AuCu₃Co₃Sc₂ (Cm, no. 8) | PBEsol | formation energy: -0.30 eV/atom
ordered In₀.₂Ga₀.₈Sb (I4̄, no. 82), (100) slab, 4.9 Å thick film | HSE06 | computed smallest direct gap: 0.648 eV